{"compound": "clean GaAs(110)", "system": "C atom (bonded to 3 H and C; one of 3 alike) of intact adsorbed GaEt3, adsorbed at an areal density of 0.74/nm²", "method": "PBEsol ΔSCF on r2SCAN+rVV10 geometries", "remark": "not checked against measurements; at best metastable, as a reacted form is lower", "C 1s XPS chemical shift vs. C bonded to 3 H and one C in gaseous TEGa [eV]": -1.27}
{"compound": "non-crystalline In-Zn oxide of metal composition In:Zn = 1:2", "system": "Zn atom (bonded to 4 O at 1.93 to 2.09 Å), defect-free quenched configuration #3", "method": "r2SCAN with semicore states", "remark": "such values missed their lab check; a learned potential made the glass", "⁶⁷Zn quadrupole coupling constant (C_Q) [MHz]": -14.1}
{"compound": "non-crystalline In-Ga oxide of metal composition In:Ga = 1:2", "system": "O atom (bonded to 3 Ga; 3.57 Å from the defect) at interstitial H (charge +1; as a hydroxyl; nearest metals Ga at 2.3 Å, Ga at 2.4 Å, In at 2.8 Å, Ga at 3.0 Å and Ga at 3.0 Å)", "method": "DFT (r2SCAN)", "remark": "not checked against measurements; a learned potential made the glass; without the cell's charged background, about 0.2 eV higher per unit of positive charge; with the core hole its sign may differ", "ΔEB(O 1s, initial state) with respect to the pristine-film O average [eV]": 0.23, "initial-state chemical shift of the O 1s XPS binding energy from the same atom's defect-free value [eV]": 0.02}
{"compound": "InAs (indium(III) arsenide)", "space_group": "F-43m, no. 216", "system": "under uniaxial strain perpendicular to (110), in-plane lattice parameters fixed", "method": "HSE06 on r2SCAN geometries", "remark": "on a coarse k-mesh that may miss the band edges", "bandgap at the r2SCAN peak stress [eV]": 0.32}
{"compound": "a-InGaZnO (In:Ga:Zn = 3:2:1)", "system": "O atom (neighbours Ga at 1.88 Å (which has 4 O), In at 2.22 Å (6 O), In at 2.23 Å (6 O), In at 2.35 Å (6 O)), quenched structure 1, no defects, broadening of 1 eV, energy axis shifted so the ZnO peak matches experiment", "method": "LAK with a full core hole on r2SCAN geometries", "remark": "not checked against measurements; a learned potential made the glass", "O K-edge absorption intensity at the top of peak 1 of 2 (as a cross section) [Mb]": 1.31, "cross section at the 2nd of 2 maxima in the O K-edge NEXAFS [Mb]": 0.72}
{"compound": "elementary step SiCl3N(CH3)2* → SiCl2N(CH3)2* + Cl* at the Si/Ti-terminated (0001) surface of Ti5Si3", "method": "harmonic transition-state theory on RPBE//rev-vdW-DF2", "remark": "the program warned about an electronic state; the saddle is mainly another motion than the bond's breaking; the reactant is unbound in this method, so this means little", "log10 of the forward rate coefficient in s⁻¹ at 200 °C": 13.0, "log10 of the forward rate coefficient in s⁻¹ at 300 °C": 13.1, "log10 of the forward rate coefficient in s⁻¹ at 400 °C": 13.1}
{"compound": "CdSe:I (wurtzite, P6₃mc) with I replacing 1.39% of the Se atoms (2.4×10²⁰ cm⁻³)", "system": "non-SOC calculation, ordered array of charge-neutral dopants, undoped r2SCAN+rVV10 cell parameters", "method": "TASK on r2SCAN geometries", "remark": "not checked against measurements", "Fermi energy measured from the bottom of the conduction band for rigid filling of the undoped host bands with as many electrons [eV]": 0.683, "electronic density of states at EF from the undoped band structure, rigidly filled with the same number of conduction electrons [per eV per cm³]": 7.1e+20}
{"compound": "bare NiAl(110)", "system": "ordered monolayer of the carboxylic acid C5H10O2 (R-COOH → RCOO* + ½ H2, R = butyl), 4.33 molecules per nm², 1 per cell", "method": "optB88-vdW on rev-vdW-DF2 geometries", "remark": "not checked against measurements; noisy by about 0.05 eV", "bare-surface work function Φ0 [eV]": 4.91}